[HSE06] Ti₂ZrNbN₄ (Pmm2, no. 25), on the lattice of HfZrTi2N4: calculated band gap = 0.00 eV
[r2SCAN] SnIn₃La₂ (Cm, no. 8): calculated band gap = 0.00 eV